Computed values

change from octahedral [TaF(OH)4(H2O)] (S = 0) to trigonal bipyramidal [TaF(OH)4] (S = 0) in aqueous medium, balanced by liquid water | ωB97M-V/SMD//B3LYP-D4 with no outer waters (remark: not checked against measurements) | standard Gibbs energy change at 25 °C: 16.2 kJ/mol
the aqueous conversion of [TaO(C6H4NO2)(OH)2(H2O)] (distorted octahedral, singlet, ligand bound by 1 carboxyl O and 1 ring N) to [Ta(C6H4NO2)(OH)4] (octahedral, singlet, ligand bound by 1 carboxyl O and 1 ring N), balanced by liquid water; ligand, in any protonation state: picolinate | r²SCAN-D4/SMD//B3LYP-D4 with no outer waters (remark: not checked against measurements) | standard Gibbs energy change at 25 °C: -10.6 kJ/mol
the aqueous conversion of [Mg(C2O4)(H2O)4] (octahedral, singlet, ligand bound by 2 carboxyl O) to [Mg(C2O4)(H2O)5] (octahedral, singlet, ligand bound by 1 carboxyl O), balanced by liquid water; ligand, in any protonation state: oxalate | LC-ωPBE-D3(BJ)/SMD//B3LYP-D4 with no outer waters (remark: not checked against measurements) | standard Gibbs energy change at 25 °C: 36.4 kJ/mol
aqueous conversion of [Cd(C2H6O7P2)(H2O)4] (octahedral, singlet, ligand bound by 2 phosphoryl O, protonated at alcohol O and phosphoryl O ×2) to [Cd(C2H6O7P2)(H2O)5] (octahedral, singlet, ligand bound by 1 phosphoryl O, protonated at alcohol O and phosphoryl O ×2), balanced by liquid water; ligand, in any protonation state: 1-hydroxyethane-1,1-diphosphonate | ωB97M-V/SMD//B3LYP-D4 with 12 explicit outer waters and a learned potential's vibrations (remark: not checked against measurements; unsure by about 10 kJ/mol) | standard Gibbs energy change at 25 °C: 16.0 kJ/mol
aqueous conversion of [In(C6H12NO4)(H2O)3]²⁺ (capped octahedral, singlet, ligand bound by 2 alcohol OH, 1 amine N and 1 carboxyl O, protonated at coordinated alcohol O ×2) to [In(C6H12NO4)(H2O)4]²⁺ (capped trigonal prismatic, singlet, ligand bound by 1 alcohol OH, 1 amine N and 1 carboxyl O, protonated at alcohol O and coordinated alcohol O), balanced by liquid water; ligand, in any protonation state: bicinate | LC-ωPBE-D3(BJ)/SMD//B3LYP-D4 with no outer waters (remark: not checked against measurements) | standard Gibbs energy change at 25 °C: 40.4 kJ/mol
aqueous conversion of [YF4(H2O)3]⁻ (distorted capped trigonal prismatic, singlet) to [YF4(H2O)2]⁻ (octahedral, singlet), balanced by liquid water | ωB97M-V/SMD//B3LYP-D4 with no outer waters (remark: not checked against measurements) | standard Gibbs energy change at 25 °C: -15.9 kJ/mol
the aqueous conversion of [Pb(NO3)(OH)(H2O)2] (roughly square pyramidal, singlet, ligand bound by 2 O) to [Pb(NO3)(OH)] (trigonal pyramidal, singlet, ligand bound by 2 O), balanced by liquid water; ligand, in any protonation state: nitrate | r²SCAN-D4/SMD//B3LYP-D4 with no outer waters (remark: not checked against measurements) | standard Gibbs energy change at 25 °C: 3.4 kJ/mol
the aqueous conversion of [Cu(C6H5N3)(H2O)2]⁺ (distorted T-shaped, singlet, ligand bound by 1 ring N, protonated at ring N) to [Cu(C6H5N3)(H2O)3]⁺ (tetrahedral, singlet, ligand bound by 1 ring N, protonated at ring N), balanced by liquid water; ligand, in any protonation state: benzotriazole | LC-ωPBE-D3(BJ)/SMD//B3LYP-D4 with no outer waters (remark: not checked against measurements) | standard Gibbs energy change at 25 °C: 11.4 kJ/mol
aqueous conversion of [BiF3(H2O)4] (capped trigonal prismatic, singlet) to [BiF3(H2O)2] (square pyramidal, singlet), balanced by liquid water | ωB97M-V/SMD//B3LYP-D4 with 12 explicit outer waters and a learned potential's vibrations (remark: not checked against measurements; unsure by about 10 kJ/mol) | standard Gibbs energy change at 25 °C: 13.0 kJ/mol
aqueous conversion of [Bi(C2H3N3)(OH)(H2O)4]²⁺ (pentagonal pyramidal, singlet, ligand bound by 1 ring N, protonated at ring N) to [Bi(C2H3N3)(OH)(H2O)5]²⁺ (pentagonal bipyramidal, singlet, ligand bound by 1 ring N, protonated at ring N), balanced by liquid water; ligand, in any protonation state: 1,2,4-triazole | PBE0-D3(BJ)/SMD//B3LYP-D4 with no outer waters (remark: not checked against measurements) | standard Gibbs energy change at 25 °C: 19.1 kJ/mol
aqueous conversion of [HfCl(OH)2(H2O)4]⁺ (pentagonal bipyramidal, singlet) to [HfCl(OH)2(H2O)5]⁺ (dodecahedral, singlet), balanced by liquid water | r²SCAN-D4/SMD//B3LYP-D4 with no outer waters (remark: not checked against measurements) | standard Gibbs energy change at 25 °C: 15.2 kJ/mol
aqueous conversion of [Al(C2H7O7P2)(H2O)4]²⁺ (octahedral, singlet, ligand bound by 2 phosphoryl O, protonated at alcohol O and phosphoryl O ×3) to [Al(C2H7O7P2)(H2O)5]²⁺ (octahedral, singlet, ligand bound by 1 phosphoryl O, protonated at alcohol O and phosphoryl O ×3), balanced by liquid water; ligand, in any protonation state: 1-hydroxyethane-1,1-diphosphonate | ωB97M-V/SMD//B3LYP-D4 with 12 explicit outer waters and a learned potential's vibrations (remark: not checked against measurements; unsure by about 10 kJ/mol) | standard Gibbs energy change at 25 °C: 7.0 kJ/mol